Simulation summary

amorphous Si3N4 surface with 4.3 NH2 nm⁻² and 4.3 NH nm⁻², reaction [C5H8O2]H* + RuO4 → [C5H8O2]ORuO2(OH)* at a full inhibitor layer of pivalic acid (bound by tBuCOOH + NH2* → C5H9O2* + NH3; 3.4 per nm²), less one molecule per cell,, 1.16 nm² cell, gas at 10 Pa
functional: transition-state theory on optB88-vdW//r²SCAN+rVV10
remark: not checked against measurements; an unconfirmed saddle; its edge-sharing tetrahedra may be unusually reactive; one patch of a glass that a learned potential made; the slab has a lower form; with estimated vibrations
log₁₀ of the net reaction rate per surface site (s⁻¹) at 150 °C, side reactions ignored: -4.7
log₁₀ of the net reaction rate per surface site (s⁻¹) at 250 °C, side reactions ignored: -3.8
log₁₀ of the net reaction rate per surface site (s⁻¹) at 350 °C, side reactions ignored: -3.4

amorphous In-Ga-Zn oxide (In:Ga:Zn = 5:1:3), O atom (bonded to 2 In and 2 Zn; 3.25 Å from the defect) at an O vacancy holding one H (charge +1; as H on metal; the missing O was bonded to 1 Ga and 2 Zn; nearest metals Ga at 1.8 Å, Zn at 2.0 Å, Zn at 2.3 Å, Zn at 2.9 Å and Zn at 3.2 Å)
functional: HSE06 on r²SCAN geometries
remark: such values missed their lab check; a learned potential made the glass
¹⁷O quadrupolar coupling constant C_Q: 3.26 MHz